Calculated properties

According to r2SCAN, interstitial H in Al3Sc [Pm-3m] (another low site, H next to 6 Al, 2.04 Å from the nearest ideal Al site) has a d_min(H-Al) of 2.01 Å.
At the r2SCAN level, interstitial H in ScAl [Pm-3m] (most stable site, H next to 2 Al and 4 Sc) shows a d_min(H-Al) of 1.95 Å, a d_min(H-Sc) of 2.31 Å and a d(H–nearest ideal Al site) of 1.69 Å.
According to r2SCAN, a Hᵢ center in TiAl [P4/mmm] (H at its preferred site, with 2 Al and 4 Ti in its coordination shell) (remark: run without spin, though r2SCAN would give the crystal moments) has a d_min(H-Al) of 1.98 Å, a d_min(H-Ti) of 2.00 Å and a d(H–nearest ideal Al site) of 1.91 Å.
At the r2SCAN level, H at the asymmetric 31° grain boundary (-5 -3 4)/(-3 2 1) in θ-CuAl2 (lowest arrangement found, 3.63 solute atoms per nm²) shows a closest H-Al approach of 1.66 Å and an average Voronoi volume of the H solute atoms of 11.2 Å³.
According to r2SCAN, H bound to the Pt vacancy in PtAl₂ [Fm3̄m] (nearest neighbors of H: 2 Al) has a d_min(H-Al) of 1.78 Å and a H–vacancy distance (vacancy on the nearest ideal Pt site) of 1.11 Å.
According to r2SCAN, the Si_Al + H_i defect complex in Al [Fm3̄m] (108-site cell, d_pair = 4.36 Å, 1 host neighbor in common, CN(H–Al) = 4) has a d_min(H-Al) of 1.85 Å.
According to r2SCAN, H bound to the Au vacancy in AuAl₂ [Fm3̄m] (nearest neighbors of H: 4 Al) has a d_min(H-Al) of 1.97 Å and a H–vacancy distance (vacancy on the nearest ideal Au site) of 1.24 Å.
According to r2SCAN, H migration by the interstitial mechanism in Ta2AlC [P63/mmc] (at the highest saddle for diffusion within the (001) plane, H next to 2 Al and 1 Ta) has a d_min(H-Al) of 1.83 Å, a d_min(H-Ta) of 1.83 Å, a d(H–nearest ideal Al site) of 1.64 Å and a jump length of H of 2.11 Å.